First-principles data

[PBEsol+D3(BJ)] CsLiAu2Cl6 (#119), at 4.5 GPa: volume = 24 Å³ per atom
[r2SCAN] Sc3YAlN5 (#160): formation energy = -1.9 eV per atom